1. α-cristobalite SiO2(101) with 4.9 single silanols per nm², band of the Ge-O stretch of OH bonded to Ge (one mode per cell) at the reacting site before the step Ge-O-H* + HfCl4 → Ge-O-HfCl3* + HCl (earlier: GeCl4 binds at O-H and loses Cl as HCl, then H2O replaces the grafted group's Cl with OH, releasing HCl (three times)), 1.6 nm² cell: DFT (PBEsol) (remark: not checked against measurements) IR intensity per cell with the field normal to the surface 1.9 km/mol